hydroxylated monoclinic HfO<sub>2</sub> (-111) facet with 2.3 terminal OH and 2.3 μ-OH groups per nm², surface Hf atom (bonded to 6 O, and to Cl of the adsorbate; 1.6 Å below the adsorbate-free surface's top heavy atom; one of 2 alike) beside reacted SOCl2 (split into ClOS (on Hf and O) and Cl (on Hf)), coverage 0.76 × 10¹⁴ cm⁻² by HSE06 ΔSCF on r²SCAN+rVV10 geometries (remark: its lab check passed, but had no case like this; other products may be lower; less sure for a transition metal in a compound) -> Hf 4f7/2 BE shift from the substrate signal 0.20 eV
α-cristobalite SiO2(101) with 4.9 single silanols per nm², Hf atom (bonded to 4 O, and to O of the surface) of intact adsorbed Hf(OiPr)4, coverage 0.61 per nm² by r²SCAN ΔSCF on r²SCAN+rVV10 geometries (remark: not checked against measurements; at best metastable, as a reacted form is lower; less sure for a transition metal in a compound) -> core-level Hf 4f7/2 binding-energy shift (relative to Hf bonded to 4 O in gaseous Hf(OiPr)4) 0.10 eV, initial-state part of the Hf 4f7/2 shift (relative to Hf bonded to 4 O in gaseous Hf(OiPr)4) 0.69 eV, final-state (screening) part of the Hf 4f7/2 shift (relative to Hf bonded to 4 O in gaseous Hf(OiPr)4) -0.59 eV